First-principles data

- vapor-phase abstraction reaction of Al(C2H5)3 with bromine atoms producing Al(CH3CH)(C2H5)2 and HBr: ωB97X-D3(BJ) Hirshfeld charge q(Al) in the first product 0.53 e, length of the new bromine–hydrogen bond in the second reaction product 1.42 Å, MBO of the newly formed Br–H bond in product 2 0.99, Hirshfeld charge of the bromine atom in the second product -0.10 e